Calculated properties

Within r2SCAN+rVV10, H-covered Mo(110) at a coverage of 7.2 H atoms/nm², starting from the clean surface (0.84 nm² surface cell) (remark: this method missed its lab check on level shifts) is found to have an E_vac − EF of 4.72 eV and a ΔWF vs. unmodified surface of 0.06 eV.